Ce in place of Al at the 180° domain wall on (11-20) in wurtzite AlN, the armchair inversion boundary, charge +1, one defect per 107 Å² of wall, wall moving held flat
functional: r²SCAN+rVV10
remark: not checked against measurements; uncorrected for its images' field, which can attract the wall
activation energy of the single wall step that crosses the defect, taken in the easier direction: 1.589 eV
E_a for the wall step through the defect, harder direction: 1.589 eV
ΔE_barrier for the DW to pass the defect, overall, easier direction: 2.123 eV
overall barrier to wall passage through the defect, higher-barrier direction: 2.150 eV

Ga in place of Al at the 180° domain wall on (10-10) in wurtzite AlN, the zigzag inversion boundary IDB*, charge 0, one defect per 185 Å² of wall, wall moving held flat
functional: HSE06 on r²SCAN+rVV10 geometries
remark: not checked against measurements
activation energy of the single wall step that crosses the defect, taken in the easier direction: 5.989 eV
E_a for the wall step through the defect, harder direction: 6.006 eV
ΔE_barrier for the DW to pass the defect, overall, easier direction: 6.052 eV
overall barrier to wall passage through the defect, higher-barrier direction: 6.053 eV
activation energy for motion of an equal area of pristine domain wall: 5.947 eV

C_N at the 180° (21-30) domain wall in wurtzite AlN, an IDB* with a kink every 2½ cells, whose step moves those kinks, at +4% biaxial strain across the polar axis, charge -1, one defect per 83 Å² of wall
functional: PBEsol on r²SCAN+rVV10 geometries
remark: not checked against measurements; uncorrected for its images' field, which can attract the wall
activation energy of the single wall step that crosses the defect, taken in the easier direction: 0.433 eV
E_a for the wall step through the defect, harder direction: 0.434 eV
ΔE_barrier for the DW to pass the defect, overall, easier direction: 0.649 eV
overall barrier to wall passage through the defect, higher-barrier direction: 0.659 eV

Yb in place of Al at the 180° domain wall on (11-20) in wurtzite AlN, the armchair inversion boundary, charge 0, one defect per 107 Å² of wall, wall moving held flat
functional: HSE06 on r²SCAN+rVV10 geometries
remark: not checked against measurements
activation energy of the single wall step that crosses the defect, taken in the easier direction: 1.837 eV
E_a for the wall step through the defect, harder direction: 1.837 eV
ΔE_barrier for the DW to pass the defect, overall, easier direction: 2.115 eV
overall barrier to wall passage through the defect, higher-barrier direction: 2.115 eV
activation energy for motion of an equal area of pristine domain wall: 2.017 eV

tantalum substituted for niobium at the 180° domain wall on the (11-20) plane of LiNbO3 (space group R3c), the Y wall, charge 0, defect at (0, 0, 0) of the non-polar parent's rhombohedral cell, one defect per 82 Å² of wall
functional: PBEsol on r²SCAN+rVV10 geometries
remark: not checked against measurements
activation energy of the single wall step that crosses the defect, taken in the easier direction: 0.145 eV
E_a for the wall step through the defect, harder direction: 0.146 eV
ΔE_barrier for the DW to pass the defect, overall, easier direction: 0.204 eV
overall barrier to wall passage through the defect, higher-barrier direction: 0.205 eV
activation energy for motion of an equal area of pristine domain wall: 0.172 eV

O_N at the 180° (10-10) domain wall in wurtzite AlN, the zigzag inversion boundary IDB*, charge +1, one defect per 185 Å² of wall, wall moving held flat
functional: r²SCAN on r²SCAN+rVV10 geometries
remark: not checked against measurements; uncorrected for its images' field, which can attract the wall
activation energy of the single wall step that crosses the defect, taken in the easier direction: 5.553 eV
E_a for the wall step through the defect, harder direction: 5.766 eV
ΔE_barrier for the DW to pass the defect, overall, easier direction: 6.152 eV
overall barrier to wall passage through the defect, higher-barrier direction: 6.152 eV

180° domain wall on (100) in tetragonal BaTiO3 containing an O vacancy, with a and b clamped to SrTiO3, charge +2, defect at (0.5, 0.5, 0) of the non-polar parent's cell, one defect per 65 Å² of wall, wall moving held flat
functional: LDA on r²SCAN+rVV10 geometries
remark: not checked against measurements; the defect partly reverses its neighbours; uncorrected for its images' field, which can attract the wall; may not be converged with the cell's length
activation energy of the single wall step that crosses the defect, taken in the easier direction: 0.190 eV
E_a for the wall step through the defect, harder direction: 0.190 eV
ΔE_barrier for the DW to pass the defect, overall, easier direction: 0.388 eV
overall barrier to wall passage through the defect, higher-barrier direction: 0.390 eV

La substituting for Hf at the 180° domain wall on (010) in ferroelectric orthorhombic (Pca2_1) HfO2, with the tetragonal pattern kept and the polar layers in register, charge -1, defect at (0, 0, 0) of the non-polar parent's cell, one defect per 106 Å² of wall, wall moving with oxygen staying in its cation tetrahedron
functional: HSE06 on r²SCAN+rVV10 geometries
remark: not checked against measurements; uncorrected for its images' field, which can attract the wall
activation energy of the single wall step that crosses the defect, taken in the easier direction: 0.150 eV
E_a for the wall step through the defect, harder direction: 0.523 eV
ΔE_barrier for the DW to pass the defect, overall, easier direction: 0.704 eV
overall barrier to wall passage through the defect, higher-barrier direction: 0.839 eV

O vacancy at the 180° domain wall on (010) in polar orthorhombic (Pca2₁) HfO2, with the tetragonal pattern reversed and the polar layers in register, which is locally Pbca, charge +1, defect at (0.25, 0.75, 0.25) of the non-polar parent's cell, 3-fold O site, one defect per 53 Å² of wall, wall moving with oxygen crossing the cation plane
functional: r²SCAN+rVV10
remark: not checked against measurements; uncorrected for its images' field, which can attract the wall
activation energy of the single wall step that crosses the defect, taken in the easier direction: 0.787 eV
E_a for the wall step through the defect, harder direction: 0.880 eV
ΔE_barrier for the DW to pass the defect, overall, easier direction: 0.975 eV
overall barrier to wall passage through the defect, higher-barrier direction: 0.976 eV

Hf_Al at the 180° (21-30) domain wall in wurtzite AlN, an IDB* with a kink every 2½ cells, whose step moves those kinks, charge +1, one defect per 123 Å² of wall
functional: LDA on r²SCAN+rVV10 geometries
remark: not checked against measurements; uncorrected for its images' field, which can attract the wall
activation energy of the single wall step that crosses the defect, taken in the easier direction: 1.012 eV
E_a for the wall step through the defect, harder direction: 1.019 eV
ΔE_barrier for the DW to pass the defect, overall, easier direction: 1.510 eV
overall barrier to wall passage through the defect, higher-barrier direction: 1.510 eV

F substituting for O at the 180° domain wall on (010) in ferroelectric orthorhombic (Pca2_1) Hf0.5Zr0.5O2, with the tetragonal pattern kept and the polar layers in register, cations ordered in planes that alternate along c, charge +1, defect at (0.25, 0.75, 0.25) of the non-polar parent's cell, 3-fold O site, one defect per 53 Å² of wall, wall moving with oxygen staying in its cation tetrahedron
functional: HSE06 on r²SCAN+rVV10 geometries
remark: not checked against measurements; uncorrected for its images' field, which can attract the wall
activation energy of the single wall step that crosses the defect, taken in the easier direction: 0.199 eV
E_a for the wall step through the defect, harder direction: 0.212 eV
ΔE_barrier for the DW to pass the defect, overall, easier direction: 0.213 eV
overall barrier to wall passage through the defect, higher-barrier direction: 0.222 eV

Sn dopant on the Ti sublattice at the (100)-plane 180° domain wall in tetragonal BaTiO3, with a and b clamped to SrTiO3, charge 0, defect at (0.5, 0.5, 0.5) of the non-polar parent's cell, one defect per 65 Å² of wall, wall moving held flat
functional: LDA on r²SCAN+rVV10 geometries
remark: not checked against measurements; the defect partly reverses its neighbours; may not be converged with the cell's length
activation energy of the single wall step that crosses the defect, taken in the easier direction: 0.183 eV
E_a for the wall step through the defect, harder direction: 0.183 eV
ΔE_barrier for the DW to pass the defect, overall, easier direction: 0.386 eV
overall barrier to wall passage through the defect, higher-barrier direction: 0.387 eV